Calculated properties

According to binary-encounter-Bethe (BEB) theory on Hartree-Fock orbitals with an ωB97M-V threshold, gaseous MoHCl3 (name: trichlorohydridomolybdenum) (remark: not checked against measurements; Hartree-Fock's electronic state may differ from DFT's) has a total electron-impact ionization cross section at the peak of 13.6 Å² and a peak position of the electron-impact ionization cross section of 73 eV.